First-principles data

At the r2SCAN level, the (010) surface of Sc4HfN5 in Immm shows a surface energy per unit area of 1.46 J/m². According to HSE06, orthorhombic iron(III) arsenate in Cmmm has a calculated band gap of 2.97 eV. According to r2SCAN, cubic SnAu3 in Pm-3m has an rms electron velocity at the Fermi level of 10.73 10⁵ m/s, an a-axis plasma energy ħω_p of 7.28 eV, a b-axis plasma frequency of 7.28 eV and an ωp,c of 7.28 eV. At the r2SCAN+rVV10 level, a (111) slab of monoclinic V3BiO9 in C2/m shows a surface energy per unit area of 0.54 J/m². At the r2SCAN+rVV10 level, rhombohedral Bi2BeCs6Te in R-3m (temperature: 300) shows a r2SCAN-BTE phonon thermal conductivity at 300 K, maximised over all directions of 0.52 W m-1 K-1, a direction-averaged phonon thermal conductivity of the isotopically pure crystal at 300 K from the Boltzmann transport equation with r2SCAN of 0.49 W m-1 K-1, a four-phonon (4ph) share of scattering among the phonons responsible for heat transport at 300 K from the Peierls–Boltzmann equation in r2SCAN of 16.3 %, a phonon mean free path at which the normalized cumulative κL reaches 0.5 (BTE with r2SCAN, T = 300 K) of 13.8 nm, a κph,a (300 K, r2SCAN BTE) of 0.52 W m-1 K-1 and a phonon thermal conductivity along b at 300 K from r²SCAN Boltzmann transport calculations of 0.52 W m-1 K-1. At the AMSET without the carriers' screening of phonons (r2SCAN's bands fitted to HSE06's, with spin-orbit coupling) level, tetragonal ZnLa2BaS5 in I4/mcm shows a μn at 900 K from AMSET of 5 cm²/Vs, an AMSET power factor at 900 K and optimal electron doping of 2.6 μW/(cm K²), an AMSET-predicted Seebeck coefficient α at 900 K for 10¹⁹ cm⁻³ electron doping of -361 μV/K, a peak n-type ZT at 900 K with an assumed lattice thermal conductivity of 0.20, an AMSET electron mobility along the second-best axis at 900 K of 7 cm²/Vs and a Fröhlich scattering rate for electrons in the pristine material at 900 K of 534.1 per ps. According to r2SCAN, the (012) surface of Co7ZnB4 in Amm2 has a surface energy per unit area of 2.64 J/m². At the r2SCAN level, orthorhombic Nb3C in Pmmn shows a volumetric mass density of 7.89 g/cc, an energy relative to competing phases of 81 meV/atom, an atomization energy per atom of 7.09 eV per atom and a density of states at the Fermi level of 0.46 per eV per atom. At the r2SCAN level, Zn2ZrMo4N8 in P2/c shows a volumetric mass density of 7.58 g/cc, an energy relative to competing phases of -51 meV/atom and an atomization energy per atom of 5.38 eV per atom. At the Boltzmann equation in the hybrid HSE06+D3 level, hexagonal tungsten sulfide selenide in P-6m2 (temperature: 300) (remark: relaxed again to a volume 8% smaller than its try's) shows an average κL at 300 K (HSE06, BTE) of 78.27 W m-1 K-1, a smallest principal value of the HSE06 BTE lattice thermal conductivity tensor at 300 K of 3.92 W m-1 K-1, a lattice thermal conductivity anisotropy ratio κ_max/κ_min at 300 K (BTE, HSE06) of 29.45, a mean ratio of phonon linewidth to phonon frequency at 300 K from the Boltzmann equation with HSE06 force constants of 0.10 % and a proportion of lattice thermal conductivity due to interband phonon tunnelling at 300 K (Boltzmann transport, HSE06) of 0.00 %. At the r2SCAN+rVV10 level, trigonal In4AsSe in P-3m1 shows a bulk modulus K of 45 GPa. According to r2SCAN+rVV10, orthorhombic SnCdAsP in I212121 has a net magnetic moment μ of 0.00 μ_B/atom. According to r2SCAN, NiO2 in Pbcn has a net magnetic moment μ of 0.00 μ_B/atom. According to r2SCAN, hexagonal ReTaP2 in P-6m2 has an atomic volume of 14.8 Å³ per atom. According to r2SCAN, HfTaO3N in Cm has an atomic volume of 12.3 Å³ per atom. At the r2SCAN level, a (0001) slab of trigonal tellurium(IV) oxide in P3221 shows a surface energy per unit area of 0.16 J/m².